Calculated properties

r2SCAN+rVV10 gives orthorhombic SnYLaSe₅ (space group Pmc2₁) (spin-paired calculation) a volume of 24.7 Å³/atom. r²SCAN gives Ba3HfSe5 (space group P-1) a volume of 31.8 Å³/atom. r²SCAN gives monoclinic ZnAu₆Mn (space group P2₁/m) a volume of 16.8 Å³/atom. r2SCANh predicts that MgZnS2 (space group Pna21) has a volume of 21.1 Å³/atom.